Calculated properties

compound; system; method; remark; bond length O-Ru [Å]; height above the adsorbate-free surface's top heavy atom [Å]
dimerized (100) face of Si₀.₅Ge₀.₅, each dimer carrying OH on its silicon atom and H on its germanium atom, with the OH groups zigzagging from side to side along the row; "O atom (in O3Ru; bonded to Ru) of reacted RuO4 (split into O2Ru (on Ge and Si), O (on Si) and O (on Ge and Si)), θ = 0.82 nm⁻²"; r2SCAN+rVV10; "one random arrangement of the alloy; other products may be lower"; 1.65; 1.2